Calculations on Sc6AgGa3 (P2_1/m, no. 11) with r2SCAN yield an electrons per atom (filled shells, Ga 4p) of 2.6 and a band centre from the Fermi level (filled shells, Ga 4p) of -2.18 eV.
Calculations on V2WMo3 (Cmmm, no. 65) with r2SCAN yield a unscreened plasma energy of free electrons of 6.51 eV, a least unscreened plasma energy over polarisations of 6.27 eV, a lowest plasmon of 11.00 eV, a plasmonic quality −ε1/ε2 at 633 nm of 0.08, a sunlight absorbed by an opaque piece of 34 % and a daylight through a 10 nm film of 16 %.
With r2SCAN, we obtain for Sr3GeO5 (P4/ncc, no. 130) a hydrostatic bulk modulus of 46.9 GPa.
With r2SCAN, we obtain for Y2Mn2GeSiC (Cm, no. 8) a mean Bader basin volume (Y) of 15.0 Å³, a mean Bader basin volume (Mn) of 13.3 Å³, a mean Bader basin volume (Ge) of 23.7 Å³, a mean Bader basin volume (Si) of 22.6 Å³ and a mean Bader basin volume (C) of 15.1 Å³.